At the r2SCAN+rVV10 level, a short-circuited Al(001)/PbZr0.5Ti0.5O3(001)/Al(001) capacitor with a tetragonal P4mm film (17 cation planes thick, ending in (Zr,Ti)O2, ordered alloy, fcc Al strained to fit the film, abrupt single-domain model) (remark: not checked against measurements; carriers spilled into the film in r2SCAN+rVV10, so barriers and fields reflect a pinned band edge, not the interface) shows a zero-field out-of-plane polarisation of the structure at the centre of the film of 90.1 μC/cm2 and a dielectric displacement at the film centre of 91.5 μC/cm2. At the PBEsol (partly with r2SCAN force constants) + T-matrix and Boltzmann transport level, the Cu(Al) defect in alpha-aluminum(III) oxide (space group R-3c, no. 167) (defect conc. 1E20/cm³, zero charge, 2 unpaired e⁻, temp. 300 K, relaxation-time approx.) (remark: the same calculation in r2SCAN missed its lab check; leaves out scattering by the defect's spin or reorientation) shows a phonon frequency at 50% thermal conductivity accumulation of 4.4 THz and a phonon mean free path at 50% cumulative thermal conductivity of 51 nm. At the HSE06 hybrid DFT level, near-interface oxygen vacancy in a-HfO2/a-InGaZn4O7 (a-InGaZn4O7 side, 6.6 Å from interface 2, local coordination 1 Ga + 1 In + 2 Zn) (remark: one site in one model; a lower structure may be missing; this method missed its lab check) shows a U_eff = E(q+1) + E(q−1) − 2E(q) at q = +1 of -1.17 eV. At the RPBE//r2SCAN+rVV10 level, the reaction SiH2Cl2(g) → SiHCl2* + H* (dissociative adsorption) at the two atoms of one dimer (bare Si and bare Si) on otherwise hydrogen-terminated Si(001) 2x1 surface (2.36 nm² supercell) (remark: r2SCAN+rVV10 missed its lab check on barriers) shows an activation energy from the adsorbed state of 0.22 eV, a relative energy of the transition state (zero = separated reactants) of 0.37 eV, a reverse reaction barrier of 2.07 eV and a maximum uphill energy along the reaction pathway, from any state to any later one of 0.37 eV. According to transition-state theory on optB88-vdW//r2SCAN+rVV10, the reaction [C4H9S]* + MoO2Cl2 → Cl* + [C4H9S]MoO2Cl* at a full inhibitor layer of butanethiol (bound by BuSH → C4H9S* + ½ H2; 6.1 per nm²), less one molecule per cell, on clean Co(0001) surface (1.47 nm² supercell, gas pressure 10 Pa) (remark: not checked against measurements; a higher saddle may lie on the way; no saddle was found; the product can fall back, so it assumes a further step that takes 1 s; the products lie above the transition state; with estimated vibrations) has a common logarithm of the net per-site reaction rate in s⁻¹ at 250 °C, competition from other reactions ignored of -3.9, a common logarithm of the net per-site reaction rate in s⁻¹ at 400 °C, competition from other reactions ignored of -3.5 and a common logarithm of the net per-site reaction rate in s⁻¹ at 550 °C, competition from other reactions ignored of -5.1. According to PBE0-D3(BJ)//ωB97X-D3(BJ), the gas-phase dissociative ionization e⁻ + Nb(vinyl)F4 → Nb(vinyl)F3⁺ (rearranged) + F + 2 e⁻ (remark: not checked against measurements) has a thermochemical threshold at 0 K of 12.59 eV. According to transition-state theory with Eckart tunneling on ωB97M-V//ωB97X-D3(BJ), the gas-phase oxidative addition of NH3 to IrH(CO)3 to form IrH2(NH2)(CO)3 (remark: this method missed its lab check on rates; may be far slower at low pressure) has a base-10 logarithm of the limiting high-pressure rate constant k∞ in cm³ molecule⁻¹ s⁻¹ at 100 °C of -30.5, a base-10 logarithm of the limiting high-pressure rate constant k∞ in cm³ molecule⁻¹ s⁻¹ at 200 °C of -27.0, a base-10 logarithm of the limiting high-pressure rate constant k∞ in cm³ molecule⁻¹ s⁻¹ at 300 °C of -24.6 and a base-10 logarithm of the limiting high-pressure rate constant k∞ in cm³ molecule⁻¹ s⁻¹ at 400 °C of -22.9. According to PBEsol ΔSCF on r2SCAN+rVV10 geometries, a surface N atom (bonded to 3 Al, and to W of the adsorbate; 0.1 Å above the adsorbate-free surface's top heavy atom) beside intact adsorbed WF6 on clean (10-10) surface of AlN (areal coverage of 1.08 per square nanometer) (remark: its lab check passed, but had no case like this; partly dissociated, with a bond stretched by over 18%; at best metastable, as a reacted form is lower; less sure, as electrons probably drifted into a level that the hole pulls down) has a N 1s binding energy (referenced to the vacuum level of the adsorbate-free surface, calibrated to one measured line) of 402.94 eV and a N 1s binding energy shift relative to the substrate peak of 1.58 eV. At the PBE0-D3(BJ)//ωB97X-D3(BJ) level, the gas-phase bond fission of CrO2F yielding CrOF + O (remark: not checked against measurements) shows a D_0 of 4.25 eV. According to B3LYP-D4/C-PCM, the intermediate in the aqueous cleavage of the Si-C bond of SiF3-CH3 (a cluster model of a low-k organosilicate) by HF with H3O⁺ (3 further explicit waters, etchant at 1 mol/L, its parts already together, associative path; at this point: adduct) has a r(Si–C_leaving) of 1.850 Å. At the r2SCAN with half a core hole level, an O atom (neighbours Ga at 1.84 Å (which has 4 O), Ga at 1.84 Å (4 O), In at 2.18 Å (5 O)) in amorphous InGaZnO4 of low density (4.75 g/cm³) (defect-free, quenched sample 2, 1 eV broadening, energy scale calibrated to ZnO's measured peak) (remark: not checked against measurements; a learned potential made the glass) shows a cross section at the 1st of 2 maxima in the O K-edge NEXAFS spectrum of 1.06 Mb and a maximum cross-section σ_max of O K-edge absorption peak 2 of 2 of 0.84 Mb. According to r2SCAN molecular dynamics, the recoil ejection of F from the surface of α-quartz SiO2(0001) with 9.7 F per nm² (kick along the outward normal to the F atom, which has 1 F-Si bond to the surface and is outermost, 1.44 nm² cell at 0 K, one trajectory after a recoil of 8.681 eV) has a maximum force opposing ejection of the F atom of 5.00 eV/Å, a displacement of F along the outward surface normal at the maximum restoring force of 0.53 Å, an ejection angle from the surface normal as the F clears the surface of 29 degrees, a parallel kinetic energy E∥ of F on clearing the surface of 0.22 eV, a slab kinetic energy as the F atom clears the surface of 0.42 eV and a Δr_max of the slab atoms as the ejected F comes clear of 0.58 Å.